DFT results

monolayer SnSe2 on a polar monolayer of α-In2Se3-type In2Te3, 2×2 on √3×√3 cells, rotated by 30°, the polar layer strained to fit, the polar layer's dipole towards SnSe2, which lies on its fourfold side
functional: r²SCAN+rVV10
remark: not checked against measurements; rough, as the gap is nearly or fully closed
valence band discontinuity (Ev of SnSe₂ minus Ev of the polar layer): -1.047 eV
valence band maximum of SnSe₂ relative to the vacuum level below the polar layer: -6.971 eV
EC of SnSe₂ relative to E_vac on the polar-layer side of the stack: -5.925 eV